Crystal  Symmetry  System  Method  Result
L12 CrPd3  -  W at the Cr position, 1 in 8  GGA-PBEsol  lattice constant a 3.851 Å; mean distance from the doped site to its 12 nearest neighbours 2.703 Å; change in volume per atom 0.482 %
cubic Pt7Cu  Fm-3m  Sb at the Cu position, 1 in 4  r²SCAN  lattice constant a 7.849 Å; mean distance from the doped site to its 12 nearest neighbours 2.825 Å; change in volume per atom 1.696 %
Ca2Ir4NiP3  P-4m2  Mn substituting for Ir (site 3 of 3), 1 in 12  r²SCAN  lattice constant a 4.054 Å; lattice constant c 9.676 Å; mean distance from the doped site to its 5 nearest neighbours 2.318 Å; change in volume per atom -0.133 %
orthorhombic NbW6Mo  Cmmm  Hf at the Nb position, 1 in 4  r²SCAN  lattice constant a 6.363 Å; lattice constant b 9.020 Å; lattice constant c 4.502 Å; mean distance from the doped site to its 8 nearest neighbours 2.788 Å; change in volume per atom 0.390 %
Sn2Mo2S7Te  Cm  Se substituting for S (site 4 of 5), 1 in 28  r²SCAN  lattice constant a 12.84 Å; lattice constant b 7.018 Å; lattice constant c 7.576 Å; mean distance from the doped site to its 2 nearest neighbours 2.486 Å; change in volume per atom 0.465 %
trigonal HfPd2Te6  P-3m1  Br at the Te position (site 2 of 3), 1 in 24  r2SCAN+D3(BJ)  lattice constant a 4.008 Å; lattice constant c 17.44 Å; mean distance from the doped site to its 3 nearest neighbours 2.782 Å; change in volume per atom -0.058 %
hexagonal Hf3Ta2Ge3  P63/mcm  Sn at the Ge position, 1 in 12  r²SCAN  lattice constant a 7.877 Å; lattice constant c 5.409 Å; mean distance from the doped site to its 11 nearest neighbours 2.925 Å; change in volume per atom 1.287 %
tetragonal Ti2In5  P4/mbm  Zr at the Ti position, 1 in 8  r²SCAN  lattice constant a 10.07 Å; lattice constant c 3.004 Å; mean distance from the doped site to its 12 nearest neighbours 3.057 Å; change in volume per atom 1.372 %
anticotunnite Li2O  -  Ir at the Li position (4-fold site), 1 in 32  HSE  lattice constant a 5.301 Å; lattice constant b 3.121 Å; lattice constant c 5.893 Å; change in volume per atom 7.561 %
monoclinic CaScAuTe3  P21/m  Mn at the Sc position, 1 in 4  GGA-PBEsol  lattice constant a 7.909 Å; lattice constant b 4.096 Å; lattice constant c 9.896 Å; mean distance from the doped site to its 8 nearest neighbours 3.025 Å; change in volume per atom -0.684 %
tetragonal Ga3PAsSb  P-4m2  -  r²SCAN  lattice constant a 4.068 Å; lattice constant c 17.24 Å
monoclinic ordered K1.5Na0.5AuBi  Pm  Ag at the Au position, 25% Ag  HSE  lattice constant a 6.411 Å; lattice constant b 6.369 Å; lattice constant c 6.869 Å; mean distance from the doped site to its 2 nearest neighbours 2.784 Å; change in volume per atom 0.120 %
orthorhombic TiNbMo4  Cmmm  -  r²SCAN  lattice constant a 4.469 Å; lattice constant b 9.610 Å; lattice constant c 4.471 Å; density 9.072 g/cm³; mean distance to the nearest neighbour 2.715 Å; shortest distance between two atoms 2.679 Å
K3N  P63/mcm  P substituting for N, 16.7% P  r²SCAN  lattice constant a 7.576 Å; lattice constant c 7.655 Å; mean distance from the doped site to its 6 nearest neighbours 3.133 Å; change in volume per atom 1.490 %
tetragonal RuPt  P4/nmm  Zn at the Pt position, 1 in 16  r²SCAN  lattice constant a 2.711 Å; lattice constant c 7.808 Å; mean distance from the doped site to its 12 nearest neighbours 2.762 Å; change in volume per atom -0.271 %
triclinic Bi2Sb4Se4Te5  P1  Pb at the Sb position (site 3 of 4), 1 in 8  r2SCAN+D3(BJ)  lattice constant a 4.197 Å; lattice constant b 10.38 Å; lattice constant c 11.17 Å; mean distance from the doped site to its 6 nearest neighbours 3.125 Å; change in volume per atom -0.142 %